[B3LYP-D4/C-PCM with no outer waters] neutral complex [VCl(OH)₂(H₂O)₃] in water, S = 1 state in an octahedral environment: d(V–Cl) = 2.420 Å, V–O distance to the hydroxido ligand = 1.874 Å, shortest V–O(water) distance = 2.155 Å, max. vanadium–water bond length r(V–Ow) = 2.207 Å
[B3LYP-D4/C-PCM with no outer waters] neutral complex [VOCl₂(H₂O)₃] in water, spin doublet, distorted octahedral coordination: d(V–Cl) = 2.365 Å, V–O_oxo distance = 1.583 Å, shortest V–O(water) distance = 2.078 Å, max. vanadium–water bond length r(V–Ow) = 2.344 Å